Calculated properties

Calculations on tetragonal NbTaCoO6 in P42nm with r2SCAN+U shifted to the HSE06 gap yield a RI (long-wavelength limit) of 2.30, an optical dielectric constant of 5.27, a RI at 589 nm of 2.39, a birefringence in the long-wavelength limit of 0.070, a Δn at 589 nm of 0.065 and an Abbe coefficient of 17.

Calculations on monoclinic C3H6Br2Cu2N6 in P21/m with r2SCAN+rVV10 shifted to the HSE06 gap yield a RI (long-wavelength limit) of 1.87, an optical dielectric constant of 3.48, a RI at 589 nm of 1.91, a birefringence in the long-wavelength limit of 0.214, a Δn at 589 nm of 0.231 and an Abbe coefficient of 28.

Calculations on hexagonal Nb7Li3O19 in P63/m with r2SCAN shifted to the HSE06 gap yield a RI (long-wavelength limit) of 2.30, an optical dielectric constant of 5.29, a RI at 589 nm of 2.39, a birefringence in the long-wavelength limit of 0.061, a Δn at 589 nm of 0.076 and an Abbe coefficient of 19.

With r2SCAN+U shifted to the HSE06 gap, we obtain for cubic Fe4MnZnO8 in F-43m a RI (long-wavelength limit) of 2.24, an optical dielectric constant of 5.04, a RI at 589 nm of 2.44, an optical absorption edge at 1 μm⁻¹ (direct transitions only) of 2.38 eV, a theoretical absorption edge offset above Eg of 0.43 eV and an optical absorption edge at 10 μm⁻¹ (direct transitions only) of 2.88 eV.

Calculations on Rb2TeSe4 in C2/m with r2SCAN+rVV10 shifted to the HSE06 gap yield a RI (long-wavelength limit) of 2.76, an optical dielectric constant of 7.61, a RI at 589 nm of 3.49, a birefringence in the long-wavelength limit of 0.449, a Δn at 589 nm of 0.453 and an optical absorption edge at 1 μm⁻¹ (direct transitions only) of 1.79 eV.

Calculations on triclinic MnK2Si3O8 in P1 with r2SCAN+U shifted to the HSE06 gap yield a RI (long-wavelength limit) of 1.56, an optical dielectric constant of 2.44, a RI at 589 nm of 1.58, a birefringence in the long-wavelength limit of 0.012, a Δn at 589 nm of 0.013 and an Abbe coefficient of 62.

With r2SCAN shifted to the HSE06 gap, we obtain for RbKCO3 in C2/c a RI (long-wavelength limit) of 1.55, an optical dielectric constant of 2.40, a RI at 589 nm of 1.56, a birefringence in the long-wavelength limit of 0.109, a Δn at 589 nm of 0.115 and an Abbe coefficient of 67.

Calculations on trigonal TbDyO2CN2 in P3m1 with r2SCAN shifted to the HSE06 gap yield a RI (long-wavelength limit) of 1.95, an optical dielectric constant of 3.82, a RI at 589 nm of 1.99, a birefringence in the long-wavelength limit of 0.320, a Δn at 589 nm of 0.350 and an Abbe coefficient of 38.

With r2SCAN shifted to the HSE06 gap, we obtain for AuAsO4 in I-4 a RI (long-wavelength limit) of 2.09, an optical dielectric constant of 4.36, a RI at 589 nm of 2.17, a birefringence in the long-wavelength limit of 0.360, a Δn at 589 nm of 0.414 and an Abbe coefficient of 17.

With r2SCAN shifted to the HSE06 gap, we obtain for cubic PmBa2SbO6 in Fm-3m (remark: 4f levels left out) a RI (long-wavelength limit) of 1.94, an optical dielectric constant of 3.77, a RI at 589 nm of 1.97, an Abbe coefficient of 43, an optical absorption edge at 1 μm⁻¹ (direct transitions only) of 6.28 eV and a theoretical absorption edge offset above Eg of 0.56 eV.

With r2SCAN shifted to the HSE06 gap, we obtain for monoclinic RuSrRbO3 in C2/m a RI (long-wavelength limit) of 2.21, an optical dielectric constant of 4.87, a RI at 589 nm of 2.43, a birefringence in the long-wavelength limit of 0.413, a Δn at 589 nm of 0.519 and an optical absorption edge at 1 μm⁻¹ (direct transitions only) of 2.28 eV.

Calculations on trigonal YTlGeCl6 in P312 with r2SCAN+rVV10 shifted to the HSE06 gap yield a RI (long-wavelength limit) of 1.92, an optical dielectric constant of 3.68, a RI at 589 nm of 1.98, a birefringence in the long-wavelength limit of 0.032, a Δn at 589 nm of 0.038 and an Abbe coefficient of 21.

Experimentally, Al6MgO10 (spinel, Fd-3m) has a refractive index of 1.7266 (at 589 nm, synthetic). With r2SCAN shifted to the HSE06 gap, we obtain for monoclinic Al6MgO10 in Cm a RI (long-wavelength limit) of 1.68, an optical dielectric constant of 2.82, a RI at 589 nm of 1.69, a birefringence in the long-wavelength limit of 0.003, a Δn at 589 nm of 0.003 and an Abbe coefficient of 79.

Calculations on monoclinic Sc3PuB4O12 in C2 with r2SCAN shifted to the HSE06 gap yield a RI (long-wavelength limit) of 1.77, an optical dielectric constant of 3.14, a RI at 589 nm of 1.79, a birefringence in the long-wavelength limit of 0.063, a Δn at 589 nm of 0.066 and an Abbe coefficient of 60.

Calculations on triclinic CoPb2TeO6 in P-1 with r2SCAN+U shifted to the HSE06 gap yield a RI (long-wavelength limit) of 2.28, an optical dielectric constant of 5.20, a RI at 589 nm of 2.36, a birefringence in the long-wavelength limit of 0.011, a Δn at 589 nm of 0.014 and an Abbe coefficient of 23.

Calculations on monoclinic IrGaS3 in P21/m with r2SCAN+rVV10 shifted to the HSE06 gap yield a RI (long-wavelength limit) of 2.87, an optical dielectric constant of 8.21, a RI at 589 nm of 3.20, a birefringence in the long-wavelength limit of 0.322, a Δn at 589 nm of 0.459 and an optical absorption edge at 1 μm⁻¹ (direct transitions only) of 2.28 eV.